Computed values

Within DFT-PBEsol, orthorhombic FeCo2Ru5 in Cmmm (keeping the FeCo2Ni5 lattice) is found to have a density of states within about 0.2 eV of the Fermi energy of 0.868 states/eV per atom.
An atomically thin sheet of HfSnSSe3 (keeping the TiSnSSe3 lattice) was studied in DFT (r2SCAN), where its density of states within about 0.2 eV of the Fermi energy equals 0.132 states/eV per atom.
BaSnBi2 in Cmcm (+3% biaxial strain in the (100) plane) was studied in DFT (r2SCAN), where its density of states within about 0.2 eV of the Fermi energy equals 0.475 states/eV per atom, its total energy per atom referenced to zero strain equals 5.930 meV per atom and its average of the two in-plane principal stresses (tension taken as positive) equals 0.827 GPa.
tetragonal Au5Zn3 in P4/mmm (at p = 10 GPa) was studied in hybrid DFT (HSE06), where its density of states within about 0.2 eV of the Fermi energy equals 0.180 states/eV per atom.
rhombohedral TiMoRuCo3 in R3m was studied in DFT-PBEsol, where its density of states within about 0.2 eV of the Fermi energy equals 1.575 states/eV per atom.
La2PtNi3 in R-3m was studied in DFT (r2SCAN), where its density of states within about 0.2 eV of the Fermi energy equals 0.544 states/eV per atom, its GH equals 39.23 GPa, its Young's modulus (Voigt–Reuss–Hill average) equals 106.2 GPa, its elastic stiffness coefficient c11 equals 176.2 GPa, its elastic stiffness coefficient c12 equals 93.37 GPa and its elastic stiffness coefficient c13 equals 94.81 GPa.
Within r2SCAN+rVV10, monoclinic W3Ta7 in C2/m (keeping the Nb3Ta7 lattice) is found to have a density of states within about 0.2 eV of the Fermi energy of 0.955 states/eV per atom.
Within DFT (r2SCAN), rutile VO2 in P42/mnm (+3% uniaxial strain along [110]) is found to have a density of states within about 0.2 eV of the Fermi energy of 0.469 states/eV per atom, a spin polarization around the Fermi energy of 100 %, a largest atomic spin magnetic moment of 1.180 μ_B, a total energy per atom referenced to zero strain of 11.66 meV per atom and a tension-positive uniaxial stress of 12.53 GPa.
Rb3CrTe4 in I-43m was studied in DFT (LDA), where its density of states within about 0.2 eV of the Fermi energy equals 0.515 states/eV per atom, its spin polarization around the Fermi energy equals 99.88 % and its largest atomic spin magnetic moment equals 1.222 μ_B.
Within revTPSS, tetragonal TaAgCu in P4/nmm is found to have a density of states within about 0.2 eV of the Fermi energy of 0.428 states/eV per atom.
Ru7RhNi2 in P3m1 was studied in optB88-vdW, where its density of states within about 0.2 eV of the Fermi energy equals 0.997 states/eV per atom.
rhombohedral CdMn3Se2Te2 in R3m (at p = 2 GPa) was studied in BEEF-vdW (remark: not the ground state), where its density of states within about 0.2 eV of the Fermi energy equals 0.354 states/eV per atom, its spin polarization around the Fermi energy equals -75.56 % and its largest atomic spin magnetic moment equals 4.372 μ_B.
Within vdW-DF2, orthorhombic AgBi in Pmma is found to have a density of states within about 0.2 eV of the Fermi energy of 0.406 states/eV per atom.
Within optPBE-vdW, Ba2CuP2 in Cmc21 (+1.5% shear strain between [100] and [001]) is found to have a density of states within about 0.2 eV of the Fermi energy of 0.620 states/eV per atom.
Within DFT-PBEsol, orthorhombic U2TlSe6 in Immm ((001)-plane biaxial strain: +2.4%) is found to have a density of states within about 0.2 eV of the Fermi energy of 1.561 states/eV per atom, a spin polarization around the Fermi energy of 92.19 %, a largest atomic spin magnetic moment of 1.712 μ_B, a total energy per atom referenced to zero strain of 11.06 meV per atom and an average of the two in-plane principal stresses (tension taken as positive) of 2.668 GPa.
hexagonal TaCoRu in P63/mmc was studied in vdW-DF, where its density of states within about 0.2 eV of the Fermi energy equals 0.692 states/eV per atom.
monoclinic K2NbCl2Br4 in C2/m (at p = 0.5 GPa) was studied in DFT (r2SCAN), where its density of states within about 0.2 eV of the Fermi energy equals 1.007 states/eV per atom.
WNb2S6 in P-6m2 was studied in BEEF-vdW, where its density of states within about 0.2 eV of the Fermi energy equals 0.629 states/eV per atom.
Within DFT (LDA), tetragonal ordered FeS0.25Te0.75 in P4mm is found to have a density of states within about 0.2 eV of the Fermi energy of 0.858 states/eV per atom, a spin polarization around the Fermi energy of 1.94 % and a largest atomic spin magnetic moment of 1.973 μ_B.
Within hybrid DFT (HSE06), rhombohedral Au3In2 in R-3m is found to have a density of states within about 0.2 eV of the Fermi energy of 0.292 states/eV per atom.
CrFe5Tl2 in I4/mmm was studied in PBEsol+SOC, where its density of states within about 0.2 eV of the Fermi energy equals 0.814 states/eV per atom, its largest atomic spin magnetic moment equals 2.429 μ_B and its maximum absolute site-resolved orbital moment m_orb equals 0.063 μ_B.
tetragonal Fe2CoB2 in P4/mbm was studied in hybrid DFT (HSE06), where its density of states within about 0.2 eV of the Fermi energy equals 0.186 states/eV per atom, its spin polarization around the Fermi energy equals -21.91 % and its largest atomic spin magnetic moment equals 2.654 μ_B.
Within DFT-PBEsol, AuAsSe in P21/m (at 6 GPa) (remark: doubtful) is found to have a density of states within about 0.2 eV of the Fermi energy of 0.335 states/eV per atom.
Within r2SCAN+D3(BJ), monoclinic ordered ZrSSe0.5Te0.5 in Cm (at p = 1 GPa) is found to have a density of states within about 0.2 eV of the Fermi energy of 0.081 states/eV per atom.
orthorhombic Ca4AgSnN2 in Amm2 (+2.4% uniaxial deformation along [001]) was studied in LAK, where its density of states within about 0.2 eV of the Fermi energy equals 0.261 states/eV per atom.
hexagonal Y6PdIn2 in P-62m ([1-100], [11-20] shear strain component = +3.6%) was studied in TASK, where its density of states within about 0.2 eV of the Fermi energy equals 1.102 states/eV per atom.
trigonal Co7Au2 in P-31m was studied in HSE12s, where its density of states within about 0.2 eV of the Fermi energy equals 0.185 states/eV per atom, its spin polarization around the Fermi energy equals -1.88 % and its largest atomic spin magnetic moment equals 2.377 μ_B.
Within DFT-PBEsol, tetragonal Pu2Rh2In in P4/mbm (+1.6% uniaxial deformation along [100]) is found to have a density of states within about 0.2 eV of the Fermi energy of 2.723 states/eV per atom, a spin polarization around the Fermi energy of 82.42 %, a largest atomic spin magnetic moment of 4.564 μ_B, a total energy per atom referenced to zero strain of 1.111 meV per atom and a tension-positive uniaxial stress of 1.103 GPa.
orthorhombic NiIr2Cu5 in Pmmm was studied in DFT (LDA), where its density of states within about 0.2 eV of the Fermi energy equals 0.981 states/eV per atom.
Within DFT (r2SCAN), tetragonal Cr5Ir in P4/mmm (under biaxial strain of +3% in the (001) plane, other dimensions fixed) (remark: doubtful) is found to have a density of states within about 0.2 eV of the Fermi energy of 0.593 states/eV per atom, a spin polarization around the Fermi energy of 64.69 % and a largest atomic spin magnetic moment of 2.225 μ_B.
Within DFT-PBEsol, orthorhombic Ti2Mo2CN in Imm2 (under biaxial strain of -4.5% in the (100) plane, other dimensions fixed) is found to have a density of states within about 0.2 eV of the Fermi energy of 0.781 states/eV per atom, a total energy per atom referenced to zero strain of 79.39 meV per atom and an average of the two in-plane principal stresses (tension taken as positive) of -25.39 GPa.
tetragonal YScSe in P4/nmm was studied in DFT (LDA), where its density of states within about 0.2 eV of the Fermi energy equals 0.857 states/eV per atom.